First-principles data

| Formula | Symmetry | System | Theory | Holes' deformation potential [eV] |
|---|---|---|---|---|
| Zn<sub>2</sub>AuAlTe<sub>4</sub> | I-42m | temperature: 600, bands: hse06, carriers: holes, doping: 19 | strained cells' levels (r2SCAN, without spin-orbit coupling) | 1.7 |
| LiTaI<sub>6</sub> | R-3 | temperature: 900, bands: hse06, carriers: holes, doping: 19 | strained cells' levels (r2SCAN, without spin-orbit coupling) | 1.9 |
| Mg<sub>2</sub>HgS<sub>3</sub> | Fdd2 | - | strained cells' levels (r2SCAN, without spin-orbit coupling) | 1.3 |
| Cu<sub>3</sub>AgP<sub>8</sub> | P1 | temperature: 600, bands: hse06, carriers: holes, doping: 19 | strained cells' levels (r2SCAN, without spin-orbit coupling) | 2.8 |
| ordered Mg<sub>0.8</sub>Cd<sub>0.2</sub>Sb<sub>2</sub> | I4<sub>1</sub> | temperature: 600, bands: hse06, carriers: holes, doping: 19 | strained cells' levels (r2SCAN, without spin-orbit coupling) | 1.3 |
| GaGe<sub>2</sub>AsTe<sub>6</sub> | R3 | temperature: 600, bands: hse06, carriers: holes, doping: 19 | strained cells' levels (r2SCAN, without spin-orbit coupling) | 1.8 |
| LiCuAsP<sub>3</sub> | P2<sub>1</sub> | temperature: 600, bands: hse06, carriers: holes, doping: 19 | strained cells' levels (r2SCAN, without spin-orbit coupling) | 1.7 |
| CdAlSbSe | R3m | temperature: 600, bands: hse06, carriers: holes, doping: 19 | strained cells' levels (r2SCAN, without spin-orbit coupling) | 3.1 |
| LiGa<sub>6</sub>Si | Cmce | temperature: 900, bands: hse06, carriers: holes, doping: 19 | strained cells' levels (r2SCAN, without spin-orbit coupling) | 2.1 |
| CsCuO<sub>2</sub> | Cmcm | temperature: 600, bands: hse06, carriers: holes, doping: 19 | strained cells' levels (r2SCAN, without spin-orbit coupling) | 1.1 |
| NaZnSnSb | P2<sub>1</sub>2<sub>1</sub>2<sub>1</sub> | temperature: 600, bands: hse06, carriers: holes, doping: 19 | strained cells' levels (r2SCAN, without spin-orbit coupling) | 2.0 |
| Cu<sub>4</sub>Pt<sub>3</sub>O<sub>8</sub> | R-3m | temperature: 600, bands: hse06, carriers: holes, doping: 19 | strained cells' levels (r2SCAN, without spin-orbit coupling) | 2.5 |